## BaCa$_{3}$Se$_{4}$ in P6$_{3}$/mmc, evaluated at temperature T = 300 K
r2SCAN+rVV10 results
median heat-carrier MFP: 19 nm
median group velocity v$_{g}$ of the heat carriers: 1.9 km/s
median relaxation time τ of the heat carriers: 12 ps